DFT results

At the DFT (PBEsol) level, Ti at the coincidence interface of Mo(110) with Ti(0001) (one solute atom per 1.05 nm², matched at 15:14 surface cells, rotated by 0.4°, Ti strained by 1.4% and -0.6%) (remark: the same calculation in r2SCAN missed its lab check; an idealized interface, with no sites tried inside the Ti; the partner has distorted; a lower, rearranged form isn't counted) shows a Rice-Wang change in the work of separation per solute atom (negative if embrittling) (solute on the Mo fracture surface) of -0.26 eV.
According to RPBE, N segregated at the Σ5 (310)[001] symmetric tilt grain boundary in bcc W (solute concentration at the boundary of 1 atom/0.79 nm²) (remark: only its sign in r2SCAN was checked against measurements) has a Rice-Wang change in the work of separation per solute atom (negative if embrittling) (solute at its most stable site on either fracture surface) of -1.60 eV.
At the DFT (PBEsol) level, Se at the Σ9 (114)[1-10] symmetric tilt grain boundary in bcc Mo (one solute atom per 0.84 nm²) (remark: only its sign in r2SCAN was checked against measurements) shows a Rice-Wang change in the work of separation per solute atom (negative if embrittling) (solute at its most stable site on either fracture surface) of -2.62 eV.
According to RPBE, C at the coincidence interface of Ir(111) with N-terminated TiN(111) (one solute atom per 1.02 nm², matched at 16:13 surface cells, rotated by 13.9°, TiN strained by 0.8% and 0.8%) (remark: the same calculation in r2SCAN missed its lab check; an idealized interface, with no sites tried inside the TiN) has a Rice-Wang change in the work of separation per solute atom (negative if embrittling) (solute on the TiN fracture surface) of 0.31 eV.
At the DFT (r2SCAN) level, fcc Cu Σ9 (114)[1-10] symmetrical tilt grain boundary with Zn impurity (solute concentration at the boundary of 1 atom/1.08 nm²) (remark: only its sign was checked against measurements) shows a Rice-Wang change in the work of separation per solute atom (negative if embrittling) (solute at its most stable site on either fracture surface) of -0.22 eV and a change in the work of separation per area (solute at its most stable site on either fracture surface) of -0.03 J/m².
At the DFT (r2SCAN) level, H_i at the Σ5 (310)[001] STGB of CsCl-type IrAl (solute concentration at the boundary of 1 atom/0.85 nm²) (remark: not checked against measurements; on the faces it's nearly two separate defects) shows a Rice-Wang change in the work of separation per solute atom (negative if embrittling) (solute at its most stable site on either fracture surface) of -1.05 eV and a change in the work of separation per area (solute at its most stable site on either fracture surface) of -0.20 J/m².
According to DFT (PBEsol), nickel at the Σ5 (310)[001] symmetric tilt grain boundary in fcc aluminum (solute concentration at the boundary of 1 atom/1.01 nm²) (remark: only its sign in r2SCAN was checked against measurements; may depend on the cell's size) has a Rice-Wang change in the work of separation per solute atom (negative if embrittling) (solute left where the cleavage finds it) of 0.76 eV.
At the RPBE level, interstitial B at the coincidence interface of Al3Sc(111) with Si-terminated 3C-SiC(111) (area per solute 1.16 nm², supercell with 4:13 surface cells, rotation angle 13.9°, in-plane strains in SiC of 4.1% and 4.1%) (remark: the same calculation in r2SCAN missed its lab check; an idealized interface, with no sites tried inside the SiC; the conductor would break within itself first; includes a transfer of charge that parted faces wouldn't have) shows a Rice-Wang change in the work of separation per solute atom (negative if embrittling) (solute on the SiC fracture surface) of -1.11 eV.
At the DFT (r2SCAN) level, substitutional W on Ru sites at the RuAl(110)/TaN(0001) interface (WC-type TaN, Ta-terminated) (area per solute 1.51 nm², supercell with 6:10 surface cells, rotation angle 24.7°, in-plane strains in TaN of 1.6% and -0.5%) (remark: this method missed its lab check; an idealized interface, with no sites tried inside the TaN; the host has moments that may be an artifact; the conductor would break within itself first) shows a Rice-Wang change in the work of separation per solute atom (negative if embrittling) (solute on the RuAl fracture surface) of -1.01 eV and a change in the work of separation per area (solute on the RuAl fracture surface) of -0.11 J/m².
According to DFT (PBEsol), hcp-Ru STGB (11-21)[1-100] with Zr solute (solute concentration at the boundary of 1 atom/0.84 nm²) (remark: only its sign in r2SCAN was checked against measurements) has a Rice-Wang change in the work of separation per solute atom (negative if embrittling) (solute at its most stable site on either fracture surface) of -1.57 eV.
According to RPBE, Mo at the coincidence interface of Rh(111) with N-terminated TiN(111) (one solute atom per 1.00 nm², matched at 16:13 surface cells, rotated by 13.9°, TiN strained by -0.4% and -0.4%) (remark: the same calculation in r2SCAN missed its lab check; an idealized interface, with no sites tried inside the TiN) has a Rice-Wang change in the work of separation per solute atom (negative if embrittling) (solute on the TiN fracture surface) of 0.78 eV.
At the RPBE level, Ni-for-Si substitution at the (114)[1-10] symmetric tilt grain boundary in WSi2 with the C11b structure (solute concentration at the boundary of 1 atom/0.82 nm²) (remark: not checked against measurements; the fracture surfaces are metastable) shows a Rice-Wang change in the work of separation per solute atom (negative if embrittling) (solute at its most stable site on either fracture surface) of 1.27 eV.
At the DFT (PBEsol) level, hafnium at the coincidence-lattice interface between Mo(110) and bcc Ta(110) (0.63 nm² of interface per solute atom, supercell with 9:8 surface cells, rotation angle 19.5°, in-plane strains in Ta of 1.1% and 1.1%) (remark: the same calculation in r2SCAN missed its lab check; an idealized interface, with no sites tried inside the Ta; an atom of the conductor has entered the other material) shows a Rice-Wang change in the work of separation per solute atom (negative if embrittling) (solute on the Ta fracture surface) of 1.08 eV.
At the DFT (r2SCAN) level, Cl substituting for Si at the coincidence interface of tetragonal MoSi2(110) with Ru(0001) (one solute atom per 1.24 nm², matched at 7:19 surface cells, rotated by 4.2°, Ru strained by 1.6% and 1.3%) (remark: this method missed its lab check; an idealized interface, with no sites tried inside the Ru; the conductor would break within itself first) shows a Rice-Wang change in the work of separation per solute atom (negative if embrittling) (solute on the MoSi2 fracture surface) of -3.31 eV and a change in the work of separation per area (solute on the MoSi2 fracture surface) of -0.43 J/m².
At the DFT (r2SCAN) level, interstitial O at the Σ5 (310)[001] symmetric tilt grain boundary in rock-salt TiN (solute concentration at the boundary of 1 atom/0.57 nm²) (remark: not checked against measurements) shows a Rice-Wang change in the work of separation per solute atom (negative if embrittling) (solute at its most stable site on either fracture surface) of -1.63 eV, a change in the work of separation per area (solute at its most stable site on either fracture surface) of -0.46 J/m² and a free-surface segregation energy from an interstitial site in bulk TiN (negative if bound) (solute at its most stable site on either fracture surface) of -6.45 eV.
At the RPBE level, substitutional Ta on Ru sites at the RuAl(110)/TiN(111) interface (Ti-terminated TiN) (area per solute 1.64 nm², supercell with 13:21 surface cells, rotation angle 11.3°, in-plane strains in TiN of 1.7% and -1.2%) (remark: the same calculation in r2SCAN missed its lab check; an idealized interface, with no sites tried inside the TiN; the conductor would break within itself first) shows a Rice-Wang change in the work of separation per solute atom (negative if embrittling) (solute on the RuAl fracture surface) of -1.00 eV.
At the DFT (PBEsol) level, Ti on the Ni site at the (110) twin boundary in MnP-type NiSi (solute concentration at the boundary of 1 atom/0.68 nm²) (remark: not checked against measurements; the fracture surfaces are metastable) shows a Rice-Wang change in the work of separation per solute atom (negative if embrittling) (solute left where the cleavage finds it) of -0.27 eV.
At the DFT (r2SCAN) level, Pd at the coincidence interface of Mo(110) with β-Si3N4(0001) (one solute atom per 1.05 nm², matched at 15:2 surface cells, rotated by 19.5°, Si3N4 strained by 3.6% and 1.5%) (remark: this method missed its lab check; an idealized interface, with no sites tried inside the Si3N4; the fracture surfaces are metastable; the parted face has a broken bond, near which the guest sits; includes a transfer of charge that parted faces wouldn't have) shows a Rice-Wang change in the work of separation per solute atom (negative if embrittling) (solute on the Si3N4 fracture surface) of 0.43 eV and a change in the work of separation per area (solute on the Si3N4 fracture surface) of 0.07 J/m².
At the DFT (r2SCAN) level, Cl at the coincidence-site interface formed by Ru(0001) and WC-structure TaN(0001) with Ta termination (area per solute 1.01 nm², supercell with 16:13 surface cells, rotation angle 13.9°, in-plane strains in TaN of 2.2% and 2.2%) (remark: this method missed its lab check; an idealized interface, with no sites tried inside the TaN; the host has moments that may be an artifact; the conductor would break within itself first) shows a Rice-Wang change in the work of separation per solute atom (negative if embrittling) (solute on the Ru fracture surface) of -5.03 eV and a change in the work of separation per area (solute on the Ru fracture surface) of -0.80 J/m².
According to RPBE, interstitial F at the coincidence interface of C54 TiSi2(001) with Si-terminated 3C-SiC(111) (interfacial area of 0.59 nm² per solute, 3:7 surface-cell matching, rotated 10.7°, strains of 1.6% and 1% applied to SiC, a the shortest and c the longest lattice axis) (remark: the same calculation in r2SCAN missed its lab check; an idealized interface, with no sites tried inside the SiC; may depend strongly on the coverage) has a Rice-Wang change in the work of separation per solute atom (negative if embrittling) (solute on the TiSi2 fracture surface) of -2.79 eV.
At the DFT (PBEsol) level, Mg at the coincidence interface of Rh(111) with bcc Ta(110) (0.75 nm² of interface per solute atom, supercell with 6:5 surface cells, rotation angle 19.5°, in-plane strains in Ta of -0.4% and -2.4%) (remark: the same calculation in r2SCAN missed its lab check; an idealized interface, with no sites tried inside the Ta; the conductor would break within itself first) shows a Rice-Wang change in the work of separation per solute atom (negative if embrittling) (solute on the Ta fracture surface) of 0.39 eV.
At the DFT (r2SCAN) level, Mo at the Cu(111)/3C-SiC(111) coincidence interface with Si-terminated SiC (area per solute 0.72 nm², supercell with 13:9 surface cells, rotation angle 13.9°, in-plane strains in SiC of -1.4% and -1.4%) (remark: this method missed its lab check; an idealized interface, with no sites tried inside the SiC; the conductor would break within itself first; includes a transfer of charge that parted faces wouldn't have) shows a Rice-Wang change in the work of separation per solute atom (negative if embrittling) (solute on the SiC fracture surface) of 0.69 eV and a change in the work of separation per area (solute on the SiC fracture surface) of 0.15 J/m².
At the DFT (PBEsol) level, Sb-segregated Mo(001)/TiN(001) coincidence interface (area per solute 0.79 nm², supercell with 8:9 surface cells, rotation angle 45°, in-plane strains in TiN of -0.7% and -0.7%) (remark: the same calculation in r2SCAN missed its lab check; an idealized interface, with no sites tried inside the TiN) shows a Rice-Wang change in the work of separation per solute atom (negative if embrittling) (solute on the TiN fracture surface) of 1.16 eV.
At the DFT (r2SCAN) level, interstitial C at the coincidence interface of Si-terminated CoSi2(111) with bcc Ta(110) (one solute atom per 1.22 nm², matched at 5:8 surface cells, rotated by 24.7°, Ta strained by 0.5% and -1.5%) (remark: this method missed its lab check; an idealized interface, with no sites tried inside the Ta; it's nearly two separate defects in one place; on the faces it's nearly two separate defects; the conductor would break within itself first) shows a Rice-Wang change in the work of separation per solute atom (negative if embrittling) (solute on the CoSi2 fracture surface) of 1.71 eV and a change in the work of separation per area (solute on the CoSi2 fracture surface) of 0.22 J/m².
At the DFT (PBEsol) level, O interstitial at the (11-22) twin boundary in WC-type TaN (solute concentration at the boundary of 1 atom/0.84 nm²) (remark: not checked against measurements) shows a Rice-Wang change in the work of separation per solute atom (negative if embrittling) (solute at its most stable site on either fracture surface) of -1.49 eV.
According to r2SCAN+rVV10, C substituting for Si at the coincidence interface of tetragonal MoSi2(110) with bilayer graphene (a single solute atom per 0.71 nm², 4:13 in-plane cell ratio, misoriented by 13.9°, graphene strained 2.1%/1.8%) (remark: the same calculation in r2SCAN missed its lab check; an idealized interface, with no sites tried inside the graphene) has a Rice-Wang change in the work of separation per solute atom (negative if embrittling) (solute on the MoSi2 fracture surface) of 0.05 eV and a change in the work of separation per area (solute on the MoSi2 fracture surface) of 0.01 J/m².
At the DFT (PBEsol) level, Hf at the Mo(110)/α-quartz SiO2(0001) coincidence interface with O-terminated SiO2 (area per solute 1.19 nm², supercell with 17:6 surface cells, rotation angle 4.7°, in-plane strains in SiO2 of -0.9% and -4.3%) (remark: the same calculation in r2SCAN missed its lab check; an idealized interface, with no sites tried inside the SiO2; the partner has distorted; the conductor would break within itself first; the fracture surfaces are metastable; the bare oxygen-rich face may have a lower form) shows a Rice-Wang change in the work of separation per solute atom (negative if embrittling) (solute on the Mo fracture surface) of 0.70 eV.
At the rev-vdW-DF2 level, Ti substituted at Sc sites of the Al3Sc(111)/graphene bilayer coincidence interface (a single solute atom per 0.87 nm², 3:16 in-plane cell ratio, misoriented by 30°, graphene strained 1.8%/1.8%) (remark: the same calculation in r2SCAN missed its lab check; an idealized interface, with no sites tried inside the graphene) shows a Rice-Wang change in the work of separation per solute atom (negative if embrittling) (solute on the Al3Sc fracture surface) of 0.00 eV.
According to DFT (r2SCAN), La segregant at the N-terminated Cu(111)/TiN(111) coincidence interface (area per solute 0.66 nm², supercell with 4:3 surface cells, rotation angle 30°, in-plane strains in TiN of -2.4% and -2.4%) (remark: this method missed its lab check; an idealized interface, with no sites tried inside the TiN; may depend strongly on the coverage; the two sides sheared, so it depends on the coverage) has a Rice-Wang change in the work of separation per solute atom (negative if embrittling) (solute on the Cu fracture surface) of -1.33 eV and a change in the work of separation per area (solute on the Cu fracture surface) of -0.32 J/m².
At the DFT (r2SCAN) level, S at the coincidence interface of Mo(110) with Ta-terminated WC-type TaN(0001) (one solute atom per 1.05 nm², matched at 15:14 surface cells, rotated by 0.4°, TaN strained by 1.4% and -0.7%) (remark: this method missed its lab check; an idealized interface, with no sites tried inside the TaN; the host has moments that may be an artifact) shows a Rice-Wang change in the work of separation per solute atom (negative if embrittling) (solute on the TaN fracture surface) of -4.68 eV and a change in the work of separation per area (solute on the TaN fracture surface) of -0.71 J/m².
At the RPBE level, Ag_Al at the (211) twin boundary in θ-CuAl2 (solute concentration at the boundary of 1 atom/0.74 nm²) (remark: not checked against measurements) shows a Rice-Wang change in the work of separation per solute atom (negative if embrittling) (solute at its most stable site on either fracture surface) of -0.35 eV.
At the RPBE level, hafnium at the coincidence interface joining the (111) face of copper to the tantalum-terminated (0001) face of trigonal Ta2N (area per solute 0.72 nm², supercell with 13:9 surface cells, rotation angle 13.9°, in-plane strains in Ta2N of -1.2% and -1.2%) (remark: the same calculation in r2SCAN missed its lab check; an idealized interface, with no sites tried inside the Ta2N; the conductor would break within itself first) shows a Rice-Wang change in the work of separation per solute atom (negative if embrittling) (solute on the Ta2N fracture surface) of 0.78 eV.